{"compound": "Nb₂ZrHfSi₂", "space_group": "I4mm", "system": "Ge_Si center (next to 4 Hf, 4 Nb and 1 Zr), 1 in 10", "method": "r²SCAN", "density of states within about 0.4 eV of the Fermi level [states/eV per atom]": 0.465}
{"compound": "SnTi₂WS₈", "space_group": "C2/m", "system": "neutral Wᵢ center, 36-atom cell", "method": "r²SCAN", "density of states within about 0.4 eV of the Fermi level [states/eV per atom]": 0.318}
{"compound": "ZnPd₆Ta", "space_group": "P4/mmm", "system": "neutral V_Zn center, 32-atom cell", "method": "PBEsol", "density of states within about 0.4 eV of the Fermi level [states/eV per atom]": 0.637}
{"compound": "SnLaMg", "space_group": "P4/nmm", "method": "r²SCAN", "density of states within about 0.4 eV of the Fermi level [states/eV per atom]": 0.692}
{"compound": "SnZn₂As₃", "space_group": "Cc", "system": "neutral V_Sn center, 36-atom cell", "method": "r2SCAN+rVV10", "density of states within about 0.4 eV of the Fermi level [states/eV per atom]": 0.326}
{"compound": "Pd₆YCa", "space_group": "P4/mmm", "method": "PBEsol", "density of states within about 0.4 eV of the Fermi level [states/eV per atom]": 0.776}
{"compound": "RhPd3Ge4", "space_group": "Pm", "method": "rev-vdW-DF2", "density of states within about 0.4 eV of the Fermi level [states/eV per atom]": 0.292}
{"compound": "InHf₄Te₈", "space_group": "R-3m", "method": "r2SCAN+SOC", "density of states within about 0.4 eV of the Fermi level [states/eV per atom]": 0.357}
{"compound": "Ga₄Au₃AgZr₂Mg₄", "space_group": "Pm", "method": "vdW-DF3-opt2", "density of states within about 0.4 eV of the Fermi level [states/eV per atom]": 0.439}
{"compound": "MnRu2As", "space_group": "P4/mmm", "system": "neutral As vacancy, 32-atom cell", "method": "PBEsol", "density of states within about 0.4 eV of the Fermi level [states/eV per atom]": 0.551, "spin polarisation near the Fermi level [%]": 52.39, "net spin moment of the cell [μB]": 26.45, "largest spin moment on one atom [μB]": 3.212}
{"compound": "In₃YN₄", "space_group": "Pm-3m", "method": "LDA", "remark": "doubtful: the average over energy may be far from the value at the Fermi level itself, and can even change the other way", "density of states within about 0.4 eV of the Fermi level [states/eV per atom]": 0.244}
{"compound": "Sn₂Ga₃NiY₃", "space_group": "P31m", "method": "PBEsol", "density of states within about 0.4 eV of the Fermi level [states/eV per atom]": 0.470}
{"compound": "Cu₃Ag", "space_group": "P4/mmm", "method": "optB86b-vdW", "density of states within about 0.4 eV of the Fermi level [states/eV per atom]": 0.288}
{"compound": "SnGaPt₄", "space_group": "P4/mmm", "method": "rev-vdW-DF2", "density of states within about 0.4 eV of the Fermi level [states/eV per atom]": 0.355}
{"compound": "Y2CrAgC", "space_group": "P4/mmm", "system": "neutral Ag vacancy, 30-atom cell", "method": "PBEsol", "density of states within about 0.4 eV of the Fermi level [states/eV per atom]": 0.636, "spin polarisation near the Fermi level [%]": -18.10, "net spin moment of the cell [μB]": 13.86, "largest spin moment on one atom [μB]": 2.029}
{"compound": "UPS", "space_group": "P4/nmm", "system": "neutral V_U center, 24-atom cell", "method": "r²SCAN", "density of states within about 0.4 eV of the Fermi level [states/eV per atom]": 0.766, "spin polarisation near the Fermi level [%]": 66.35, "net spin moment of the cell [μB]": 14.14, "largest spin moment on one atom [μB]": 2.006}